Calculated properties

FeAu8 [I4/mmm] | r²SCAN | Fe 3d electron count per atom (filled states): 6.5 | Fe 3d-band center vs. E<sub>F</sub> (occupied states): -3.08 eV | Au 5d electron count per atom (filled states): 9.8 | Au 5d-band center vs. E<sub>F</sub> (occupied states): -4.42 eV
K<sub>4</sub>AmO<sub>4</sub> [C2/m, #12] | r²SCAN | K 3p electron count per atom (filled states): 5.9 | K 3p-band center vs. VBM (occupied states): -14.52 eV | Am 6d electron count per atom (filled states): 1.4 | Am 6d-band center vs. VBM (occupied states): -3.32 eV | Am 5f electron count per atom (filled states): 5.9 | Am 5f-band center vs. VBM (occupied states): -1.59 eV
HoSeF [Pnma, #62] | r²SCAN | Ho 5d electron count per atom (filled states): 1.4 | Ho 5d-band center vs. VBM (occupied states): -3.77 eV | Se 4p electron count per atom (filled states): 4.8 | Se 4p-band center vs. VBM (occupied states): -1.48 eV | F 2p electron count per atom (filled states): 5.5 | F 2p-band center vs. VBM (occupied states): -6.00 eV
TiNbZn<sub>2</sub> [P4/mmm, #123] | r²SCAN | Ti 3d electron count per atom (filled states): 3.0 | Ti 3d-band center vs. E<sub>F</sub> (occupied states): -1.45 eV | Nb 4d electron count per atom (filled states): 5.0 | Nb 4d-band center vs. E<sub>F</sub> (occupied states): -1.68 eV | Zn 3d electron count per atom (filled states): 9.9 | Zn 3d-band center vs. E<sub>F</sub> (occupied states): -7.20 eV
KSbIF<sub>3</sub> [P-1, #2] | r²SCAN | I 5p electron count per atom (filled states): 5.5 | I 5p-band center vs. VBM (occupied states): -0.87 eV | F 2p electron count per atom (filled states): 5.6 | F 2p-band center vs. VBM (occupied states): -4.60 eV
NiIr<sub>2</sub>Pt [Pmm2, #25] | r²SCAN | Ni 3d electron count per atom (filled states): 8.8 | Ni 3d-band center vs. E<sub>F</sub> (occupied states): -1.88 eV | Ir 5d electron count per atom (filled states): 7.8 | Ir 5d-band center vs. E<sub>F</sub> (occupied states): -3.91 eV | Pt 5d electron count per atom (filled states): 8.9 | Pt 5d-band center vs. E<sub>F</sub> (occupied states): -4.07 eV
Bi6CoO8(SO4)2 [C2] | r2SCAN+U | Bi 6s electron count per atom (filled states): 1.7 | Bi 6s-band center vs. VBM (occupied states): -8.59 eV | Bi 6p electron count per atom (filled states): 1.3 | Bi 6p-band center vs. VBM (occupied states): -3.88 eV | Co 3d electron count per atom (filled states): 7.2 | Co 3d-band center vs. VBM (occupied states): -2.76 eV
LaSc<sub>2</sub>Pd<sub>2</sub> [I4/mmm, #139] | r²SCAN | La 5d electron count per atom (filled states): 2.1 | La 5d-band center vs. E<sub>F</sub> (occupied states): -1.77 eV | La 4f electron count per atom (filled states): 0.1 | La 4f-band center vs. E<sub>F</sub> (occupied states): -1.72 eV | Sc 3d electron count per atom (filled states): 1.7 | Sc 3d-band center vs. E<sub>F</sub> (occupied states): -1.89 eV
YAuIn<sub>5</sub> [P4/mmm, #123] | r²SCAN | In 5p electron count per atom (filled states): 2.0 | In 5p-band center vs. E<sub>F</sub> (occupied states): -3.57 eV
C16H14N2O4S [P21] | r2SCAN+rVV10 | C 2p electron count per atom (filled states): 2.8 | C 2p-band center vs. VBM (occupied states): -4.69 eV | H 1s electron count per atom (filled states): 0.7 | H 1s-band center vs. VBM (occupied states): -5.54 eV | O 2p electron count per atom (filled states): 4.6 | O 2p-band center vs. VBM (occupied states): -3.87 eV
La4In3Sn [I4/mmm] | r²SCAN | In 5p electron count per atom (filled states): 1.9 | In 5p-band center vs. E<sub>F</sub> (occupied states): -1.68 eV | Sn 5s electron count per atom (filled states): 1.4 | Sn 5s-band center vs. E<sub>F</sub> (occupied states): -7.35 eV | Sn 5p electron count per atom (filled states): 2.7 | Sn 5p-band center vs. E<sub>F</sub> (occupied states): -2.04 eV
NOClF<sub>4</sub> [I4cm, #108] | r2SCAN+rVV10 | N 2p electron count per atom (filled states): 2.4 | N 2p-band center vs. VBM (occupied states): -8.17 eV | Cl 3p electron count per atom (filled states): 3.4 | Cl 3p-band center vs. VBM (occupied states): -4.44 eV | O 2p electron count per atom (filled states): 3.8 | O 2p-band center vs. VBM (occupied states): -8.93 eV